At the Boltzmann equation in PET-MAD, on a structure that the potential relaxed and DFT didn't level, IrNaS<sub>2</sub> in R-3m, No. 166 (temperature: 300) shows a wave-like tunneling fraction of κ<sub>L</sub> at 300 K from the Boltzmann transport equation with a machine learning potential of 1 %, a four-phonon scattering fraction for heat-carrying phonons at 300 K (BTE, MLIP) of 11 % and a phonon mean free path at 50% cumulative lattice thermal conductivity at 300 K (BTE, machine-learning potential) of 58.8 nm.